Simulation summary

Within HSE06+SOC, n-type conduction in Al<sub>6</sub>Sr<sub>2</sub>O<sub>11</sub> (space group #58) is found to have a 300 K Seebeck coefficient when doped to 1e+18 carriers per cubic centimeter of -387 μV K⁻¹, a 300 K Seebeck coefficient when doped to 1e+19 carriers per cubic centimeter of -198 μV K⁻¹ and a 300 K Seebeck coefficient when doped to 1e+20 carriers per cubic centimeter of -60 μV K⁻¹.
N-type conduction in half-Heusler RhTiSb (space group #216) was studied in HSE06+SOC, where its 300 K Seebeck coefficient when doped to 1e+18 carriers per cubic centimeter equals -692 μV K⁻¹, its 300 K Seebeck coefficient when doped to 1e+19 carriers per cubic centimeter equals -494 μV K⁻¹, its 300 K Seebeck coefficient when doped to 1e+20 carriers per cubic centimeter equals -303 μV K⁻¹ and its 300 K Seebeck coefficient when doped to 1e+21 carriers per cubic centimeter equals -141 μV K⁻¹.
Within HSE06+SOC, p-type carriers in 8H-ZnS (space group #186) is found to have a 300 K Seebeck coefficient when doped to 1e+18 carriers per cubic centimeter of 544 μV K⁻¹, a 300 K Seebeck coefficient when doped to 1e+19 carriers per cubic centimeter of 348 μV K⁻¹, a 300 K Seebeck coefficient when doped to 1e+20 carriers per cubic centimeter of 172 μV K⁻¹ and a 300 K Seebeck coefficient when doped to 1e+21 carriers per cubic centimeter of 65 μV K⁻¹.
Within HSE06+SOC, p-type carriers in Ge<sub>4</sub>SiS<sub>6</sub> (space group #9) is found to have a 300 K Seebeck coefficient when doped to 1e+21 carriers per cubic centimeter of 53 μV K⁻¹.
Within HSE06+SOC, n-type conduction in C<sub>4</sub>H<sub>14</sub>F<sub>5</sub>N<sub>2</sub>Sc (space group #72) is found to have a 300 K Seebeck coefficient when doped to 1e+18 carriers per cubic centimeter of -792 μV K⁻¹, a 300 K Seebeck coefficient when doped to 1e+19 carriers per cubic centimeter of -594 μV K⁻¹, a 300 K Seebeck coefficient when doped to 1e+20 carriers per cubic centimeter of -395 μV K⁻¹ and a 300 K Seebeck coefficient when doped to 1e+21 carriers per cubic centimeter of -195 μV K⁻¹.
P-type carriers in o-SiP was studied in HSE06+SOC, where its 300 K Seebeck coefficient when doped to 1e+21 carriers per cubic centimeter equals 54 μV K⁻¹.
Within r²SCAN+SOC, n-type conduction in CuHf<sub>2</sub>Ge<sub>4</sub> (space group #63) (remark: The undoped crystal's own electrons and holes change the coefficient by 10 μV/K or more up to 10²⁰ per cm³ at 300 K, up to 10²¹ at 600 K and up to 10²¹ at 900 K, and the second set's often at heavier doping and lower temperature too. Those values, of which some even have their sign reversed, hang on the overlap, and on giving electrons and holes the same relaxation time) is found to have a 300 K Seebeck coefficient when doped to 1e+18 carriers per cubic centimeter of 6 μV K⁻¹ and a 300 K Seebeck coefficient when doped to 1e+19 carriers per cubic centimeter of 6 μV K⁻¹.
Holes in BaMg2Pb2 (space group P4/nmm) was studied in HSE06+SOC, where its 300 K Seebeck coefficient when doped to 1e+18 carriers per cubic centimeter equals -19 μV K⁻¹, its 300 K Seebeck coefficient when doped to 1e+19 carriers per cubic centimeter equals -19 μV K⁻¹ and its 300 K Seebeck coefficient when doped to 1e+20 carriers per cubic centimeter equals -24 μV K⁻¹.
Electrons in AuAlSe2 (space group P42/m) was studied in HSE06+SOC, where its 300 K Seebeck coefficient when doped to 1e+18 carriers per cubic centimeter equals -556 μV K⁻¹, its 300 K Seebeck coefficient when doped to 1e+19 carriers per cubic centimeter equals -360 μV K⁻¹, its 300 K Seebeck coefficient when doped to 1e+20 carriers per cubic centimeter equals -179 μV K⁻¹ and its 300 K Seebeck coefficient when doped to 1e+21 carriers per cubic centimeter equals -60 μV K⁻¹.
Within HSE06+SOC, n-type conduction in La<sub>4</sub>Ca<sub>3</sub>O<sub>9</sub> (space group #146) is found to have a 300 K Seebeck coefficient when doped to 1e+21 carriers per cubic centimeter of -16 μV K⁻¹.
Within r²SCAN+SOC, n-type conduction in naldrettite (Pd<sub>2</sub>Sb) (remark: The undoped crystal's own electrons and holes change the coefficient by 10 μV/K or more up to 10²¹ per cm³ at 300 K, up to 10²¹ at 600 K and up to 10²¹ at 900 K, and the second set's often at heavier doping and lower temperature too. Those values, of which some even have their sign reversed, hang on the overlap, and on giving electrons and holes the same relaxation time. HSE06 gives these bands no gap) is found to have a 300 K Seebeck coefficient when doped to 1e+18 carriers per cubic centimeter of -1 μV K⁻¹, a 300 K Seebeck coefficient when doped to 1e+19 carriers per cubic centimeter of -1 μV K⁻¹, a 300 K Seebeck coefficient when doped to 1e+20 carriers per cubic centimeter of -1 μV K⁻¹ and a 300 K Seebeck coefficient when doped to 1e+21 carriers per cubic centimeter of 1 μV K⁻¹.
Within r²SCAN+SOC, electrons in Ba2ZrTaS6 (space group P21/c) (remark: The undoped crystal's own electrons and holes change the coefficient by 10 μV/K or more up to 10²¹ per cm³ at 300 K, up to 10²¹ at 600 K and up to 10²¹ at 900 K, and the second set's often at heavier doping and lower temperature too. Those values hang on the overlap, and on giving electrons and holes the same relaxation time. r2SCAN can close a real gap. HSE06 gives these bands no gap) is found to have a 300 K Seebeck coefficient when doped to 1e+19 carriers per cubic centimeter of -9 μV K⁻¹ and a 300 K Seebeck coefficient when doped to 1e+20 carriers per cubic centimeter of -9 μV K⁻¹.
Within HSE06+SOC, p-type carriers in 57R-SiC is found to have a 300 K Seebeck coefficient when doped to 1e+18 carriers per cubic centimeter of 613 μV K⁻¹, a 300 K Seebeck coefficient when doped to 1e+19 carriers per cubic centimeter of 416 μV K⁻¹, a 300 K Seebeck coefficient when doped to 1e+20 carriers per cubic centimeter of 224 μV K⁻¹ and a 300 K Seebeck coefficient when doped to 1e+21 carriers per cubic centimeter of 70 μV K⁻¹.
Holes in hP12-WB2 (space group P63/mmc) was studied in r²SCAN+SOC (remark: The undoped crystal's own electrons and holes change the coefficient by 10 μV/K or more up to 10²¹ per cm³ at 300 K, up to 10²¹ at 600 K and up to 10²¹ at 900 K, and the second set's often at heavier doping and lower temperature too. Those values, of which some even have their sign reversed, hang on the overlap, and on giving electrons and holes the same relaxation time. r2SCAN can close a real gap), where its 300 K Seebeck coefficient when doped to 1e+18 carriers per cubic centimeter equals -3 μV K⁻¹, its 300 K Seebeck coefficient when doped to 1e+19 carriers per cubic centimeter equals -3 μV K⁻¹ and its 300 K Seebeck coefficient when doped to 1e+20 carriers per cubic centimeter equals -3 μV K⁻¹.
N-type conduction in Ti<sub>3</sub>Zn<sub>2</sub>O<sub>8</sub> (space group #212) was studied in HSE06+SOC, where its 300 K Seebeck coefficient when doped to 1e+21 carriers per cubic centimeter equals -30 μV K⁻¹.
P-type carriers in SiAs<sub>4</sub>Te<sub>7</sub> (space group #164) was studied in r²SCAN+SOC (remark: The undoped crystal's own electrons and holes change the coefficient by 10 μV/K or more up to 10¹⁹ per cm³ at 300 K, up to 10²⁰ at 600 K and up to 10²⁰ at 900 K, and the second set's often at heavier doping and lower temperature too. Those values, of which some even have their sign reversed, hang on the gap, and on giving electrons and holes the same relaxation time. r2SCAN usually makes a gap too narrow. HSE06 gives these bands a gap of 0.17 eV), where its 300 K Seebeck coefficient when doped to 1e+18 carriers per cubic centimeter equals 113 μV K⁻¹ and its 300 K Seebeck coefficient when doped to 1e+21 carriers per cubic centimeter equals 7 μV K⁻¹.
Within HSE06+SOC, p-type carriers in Th(NO<sub>3</sub>)<sub>2</sub>(OH)<sub>2</sub>·2H<sub>2</sub>O (space group #15) (remark: The holes are so heavy that they may hop rather than move in bands, which the calculation assumes) is found to have a 300 K Seebeck coefficient when doped to 1e+18 carriers per cubic centimeter of 792 μV K⁻¹, a 300 K Seebeck coefficient when doped to 1e+19 carriers per cubic centimeter of 594 μV K⁻¹, a 300 K Seebeck coefficient when doped to 1e+20 carriers per cubic centimeter of 395 μV K⁻¹ and a 300 K Seebeck coefficient when doped to 1e+21 carriers per cubic centimeter of 191 μV K⁻¹.
Within r²SCAN+SOC, n-type conduction in HgTlAsS<sub>3</sub> (space group #64) is found to have a 300 K Seebeck coefficient when doped to 1e+21 carriers per cubic centimeter of -59 μV K⁻¹.
P-type carriers in C<sub>6</sub>H<sub>10</sub>N<sub>3</sub>O<sub>6</sub>PZn (space group #2) was studied in r²SCAN+SOC (remark: The holes are so heavy that they may hop rather than move in bands, which the calculation assumes), where its 300 K Seebeck coefficient when doped to 1e+21 carriers per cubic centimeter equals 141 μV K⁻¹.
N-type conduction in CaB<sub>2</sub>S<sub>3</sub>O<sub>13</sub> (space group #11) was studied in r²SCAN+SOC, where its 300 K Seebeck coefficient when doped to 1e+21 carriers per cubic centimeter equals -1 μV K⁻¹.
Within HSE06+SOC, n-type conduction in Na<sub>2</sub>GeS<sub>3</sub> (space group #14) is found to have a 300 K Seebeck coefficient when doped to 1e+21 carriers per cubic centimeter of -58 μV K⁻¹.
Within r²SCAN+SOC, p-type carriers in 2H-GaS is found to have a 300 K Seebeck coefficient when doped to 1e+21 carriers per cubic centimeter of 31 μV K⁻¹.
N-type conduction in Lu<sub>2</sub>Si<sub>2</sub>O<sub>7</sub> (space group #96) was studied in r²SCAN+SOC, where its 300 K Seebeck coefficient when doped to 1e+21 carriers per cubic centimeter equals -24 μV K⁻¹.
N-type conduction in Sc<sub>3</sub>YO<sub>6</sub> (space group #11) was studied in HSE06+SOC, where its 300 K Seebeck coefficient when doped to 1e+21 carriers per cubic centimeter equals -25 μV K⁻¹.
Within HSE06+SOC, n-type conduction in Ag<sub>4</sub>P<sub>2</sub>S<sub>7</sub> (space group #15) is found to have a 300 K Seebeck coefficient when doped to 1e+21 carriers per cubic centimeter of -38 μV K⁻¹.
Holes in hexagonal Na3Bi (space group P63/mmc) was studied in HSE06+SOC, where its 300 K Seebeck coefficient when doped to 1e+18 carriers per cubic centimeter equals 7 μV K⁻¹ and its 300 K Seebeck coefficient when doped to 1e+19 carriers per cubic centimeter equals 139 μV K⁻¹.
Electrons in TiGeTe6 (space group C2/m) was studied in r²SCAN+SOC (remark: The undoped crystal's own electrons and holes change the coefficient by 10 μV/K or more up to 10¹⁹ per cm³ at 600 K and up to 10²⁰ at 900 K, and the second set's often at heavier doping and lower temperature too. Those values hang on the gap, and on giving electrons and holes the same relaxation time. r2SCAN usually makes a gap too narrow. HSE06 gives these bands a gap of 0.48 eV), where its 300 K Seebeck coefficient when doped to 1e+21 carriers per cubic centimeter equals -31 μV K⁻¹.
P-type carriers in In<sub>4</sub>Sb<sub>2</sub>S<sub>9</sub> (space group #165) was studied in r²SCAN+SOC (remark: The undoped crystal's own electrons and holes change the coefficient by 10 μV/K or more up to 10¹⁸ per cm³ at 900 K, and the second set's often at heavier doping and lower temperature too. Those values hang on the gap, and on giving electrons and holes the same relaxation time. r2SCAN usually makes a gap too narrow. HSE06 gives these bands a gap of 1.43 eV), where its 300 K Seebeck coefficient when doped to 1e+18 carriers per cubic centimeter equals 668 μV K⁻¹, its 300 K Seebeck coefficient when doped to 1e+19 carriers per cubic centimeter equals 470 μV K⁻¹, its 300 K Seebeck coefficient when doped to 1e+20 carriers per cubic centimeter equals 270 μV K⁻¹ and its 300 K Seebeck coefficient when doped to 1e+21 carriers per cubic centimeter equals 68 μV K⁻¹.
Within HSE06+SOC, electrons in VFe4AlSi2 (space group R-3m) is found to have a 300 K Seebeck coefficient when doped to 1e+18 carriers per cubic centimeter of -697 μV K⁻¹, a 300 K Seebeck coefficient when doped to 1e+19 carriers per cubic centimeter of -499 μV K⁻¹, a 300 K Seebeck coefficient when doped to 1e+20 carriers per cubic centimeter of -306 μV K⁻¹ and a 300 K Seebeck coefficient when doped to 1e+21 carriers per cubic centimeter of -148 μV K⁻¹.
P-type carriers in alpha-ZnP<sub>2</sub> (space group #96) was studied in r²SCAN+SOC, where its 300 K Seebeck coefficient when doped to 1e+21 carriers per cubic centimeter equals 69 μV K⁻¹.
Within HSE06+SOC, holes in Bi3InTe6 (space group R3m) is found to have a 300 K Seebeck coefficient when doped to 1e+18 carriers per cubic centimeter of -3 μV K⁻¹ and a 300 K Seebeck coefficient when doped to 1e+21 carriers per cubic centimeter of 42 μV K⁻¹.
P-type carriers in SnBa<sub>2</sub>S<sub>3</sub>F<sub>2</sub> (space group #62) was studied in HSE06+SOC, where its 300 K Seebeck coefficient when doped to 1e+18 carriers per cubic centimeter equals 592 μV K⁻¹, its 300 K Seebeck coefficient when doped to 1e+19 carriers per cubic centimeter equals 396 μV K⁻¹, its 300 K Seebeck coefficient when doped to 1e+20 carriers per cubic centimeter equals 215 μV K⁻¹ and its 300 K Seebeck coefficient when doped to 1e+21 carriers per cubic centimeter equals 78 μV K⁻¹.